- ZnHg<sub>3</sub>Cd<sub>2</sub>Se<sub>6</sub> [P3m1]: vdW-DF3-opt2 calculated HOMO-LUMO gap 0.000 eV
- SnHf<sub>2</sub>S<sub>4</sub>Se<sub>2</sub> [P3m1], neutral Sn on the Hf site (Sn<sub>Hf</sub>) (next to 3 S and 3 Se), 36 atoms/cell: optB88-vdW calculated HOMO-LUMO gap 0.000 eV
- stannite Cu2HgSiTe4 [I-42m], Ru substituting for Si, 1 in 5: vdW-DF calculated HOMO-LUMO gap 0.130 eV
- Cd6STe5 [P3m1], neutral Cd vacancy (site 4 of 6), 36-atom cell: DFT (LDA) calculated HOMO-LUMO gap 0.000 eV
- Y2ScAlO6 [R-3], Pb substituting for Sc, 1 in 4: GW (G0W0 from HSE06) calculated HOMO-LUMO gap 2.095 eV
- FeLiO<sub>3</sub> [P1], neutral Li vacancy (V<sub>Li</sub>) (site 2 of 2), 30 atoms/cell: HISS (remark: not the ground state) calculated HOMO-LUMO gap 1.697 eV, total spin magnetic moment of the cell 19 μB, highest spin moment of any atom 2.773 μB
- Hg2STe [P-4m2]: hybrid DFT (HSE06) calculated HOMO-LUMO gap 0.000 eV
- Co<sub>2</sub>B<sub>2</sub>O<sub>5</sub> [P-1], substitutional F impurity at the O site (F<sub>O</sub>) (site 5 of 5), 1 in every 20 substituted: r2SCAN+rVV10 calculated HOMO-LUMO gap 0.346 eV
- α-cristobalite GeO2 [P41212], neutral Ge vacancy, 24-atom cell: optB86b-vdW calculated HOMO-LUMO gap 1.224 eV
- Ga<sub>3</sub>In<sub>3</sub>As<sub>2</sub>Sb<sub>4</sub> [Pmm2], substitutional Ge impurity at the Ga site (Ge<sub>Ga</sub>) (site 1 of 3), 1 in every 6 substituted: BEEF-vdW calculated HOMO-LUMO gap 0.000 eV
- anti-ReO3 Cu<sub>3</sub>N, substitutional As impurity at the Cu site (As<sub>Cu</sub>), 8.33% As doping: hybrid DFT (HSE06) calculated HOMO-LUMO gap 0.000 eV
- Pt<sub>4</sub>Ti<sub>2</sub>HfSb<sub>4</sub> [I-42m], substitutional Ta impurity at the Ti site (Ta<sub>Ti</sub>), 1 in every 8 substituted: DFT (PBEsol) calculated HOMO-LUMO gap 0.000 eV
- Sn<sub>2</sub>ZnCd<sub>3</sub>O<sub>8</sub> [Imm2], substitutional Al impurity at the Sn site (Al<sub>Sn</sub>), 1 in every 4 substituted: DFT (r2SCAN) calculated HOMO-LUMO gap 0.000 eV
- 4H-SiC, substitutional Rh impurity at the Si site (Rh<sub>Si</sub>) (site 2 of 2), 1 in every 16 substituted: hybrid DFT (HSE06) calculated HOMO-LUMO gap 0.000 eV
- In4N3As [P3m1], neutral In vacancy (site 2 of 4), 32-atom cell: MS-B86bl calculated HOMO-LUMO gap 0.000 eV
- Y8S7 [I4/mmm], Sc substituting for Y (6-fold site), 1 in 16: hybrid DFT (HSE06) calculated HOMO-LUMO gap 0.000 eV
- LiCsTeCl<sub>6</sub> [P312], neutral Cl vacancy (V<sub>Cl</sub>), 27 atoms/cell: LC-ωPBE calculated HOMO-LUMO gap 6.924 eV, total spin magnetic moment of the cell 1 μB, highest spin moment of any atom 0.572 μB
- TlMgCsCl<sub>6</sub> [P312]: r2SCAN+D3(BJ)-ATM calculated HOMO-LUMO gap 2.962 eV
- Ga<sub>6</sub>PAs<sub>2</sub>Sb<sub>3</sub> [P1], neutral Ga vacancy (V<sub>Ga</sub>) (site 2 of 6), 24 atoms/cell: DFT (r2SCAN) calculated HOMO-LUMO gap 0.000 eV
- In2Al4N5As [P3m1]: hybrid DFT (HSE06) calculated HOMO-LUMO gap 0.000 eV
- AlCr<sub>3</sub>Zn<sub>2</sub>Se<sub>8</sub> [R-3m], neutral Cr self-interstitial (Cr<sub>i</sub>), 28 atoms/cell: DFT (PBEsol) (remark: doubtful: the moment doesn't fit the electron count, so bands are partly filled on this k-mesh) calculated HOMO-LUMO gap 0.000 eV
- Nb<sub>3</sub>Ta<sub>3</sub>AsP<sub>5</sub> [Cm], neutral Ta vacancy (V<sub>Ta</sub>) (site 1 of 3), 36 atoms/cell: DFT (LDA) calculated HOMO-LUMO gap 0.000 eV
- 6H-ZnS [P6<sub>3</sub>mc], substitutional Si impurity at the S site (Si<sub>S</sub>) (site 1 of 3), 1 in every 24 substituted: HSE12s calculated HOMO-LUMO gap 0.000 eV
- In2SbBi [P-4m2], neutral Sb-on-In antisite, 32-atom cell: r2SCAN0 calculated HOMO-LUMO gap 0.000 eV
- In5Al3As4Sb4 [R3m]: r2SCAN+rVV10 calculated HOMO-LUMO gap 0.000 eV
- Tl<sub>2</sub>CaO<sub>4</sub> [Cmcm], substitutional In impurity at the Tl site (In<sub>Tl</sub>), 1 in every 12 substituted: optB86b-vdW calculated HOMO-LUMO gap 0.198 eV
- SnGe<sub>2</sub>SiSe<sub>8</sub> [P-4], substitutional As impurity at the Se site (As<sub>Se</sub>) (next to 1 Ge and 1 Si), 1 in every 16 substituted: WC calculated HOMO-LUMO gap 0.431 eV
- TlSe-type GaInTe<sub>2</sub>, substitutional Co impurity at the Ga site (Co<sub>Ga</sub>), 1 in every 8 substituted: hybrid DFT (HSE06) (remark: doubtful: the moment doesn't fit the electron count, so bands are partly filled on this k-mesh) calculated HOMO-LUMO gap 0.000 eV, total spin magnetic moment of the cell 3.25 μB, highest spin moment of any atom 2.571 μB
- NiBa<sub>3</sub>O<sub>4</sub> [R-3c], substitutional Ti impurity at the Ni site (Ti<sub>Ni</sub>), 1 in every 4 substituted: hybrid DFT (HSE06) calculated HOMO-LUMO gap 1.411 eV, total spin magnetic moment of the cell 6 μB, highest spin moment of any atom 1.532 μB
- ZnMgO<sub>2</sub> [C222], neutral Mg vacancy (V<sub>Mg</sub>) (site 2 of 2), 24 atoms/cell: DD-r2SCANH calculated HOMO-LUMO gap 2.616 eV, total spin magnetic moment of the cell 2 μB, highest spin moment of any atom 0.518 μB
- GeBi4Te7 [P-3m1], Li substituting for Bi (site 2 of 2), 25% Li: DFT (LDA) calculated HOMO-LUMO gap 0.000 eV, calculated largest gap near E<sub>F</sub> 0.240 eV; vs experiment: undoped GeBi4Te7 (P-3m1): band gap = 0.21 eV (electrical resistivity)
- BaSb<sub>2</sub>P [C2/m]: vdW-DF2 calculated HOMO-LUMO gap 0.023 eV